According to r2SCAN+U, Na2Ni2B12O21 [C2/c] has a ∂Eg/∂p of 104 meV/GPa, a calculated band gap volume deformation potential of -6.36 eV, a calculated change in the smallest direct energy gap per unit volumetric strain of -6.36 eV, a volume scaling exponent of the magnetic moment of -0.03 and a K of 61.0 GPa.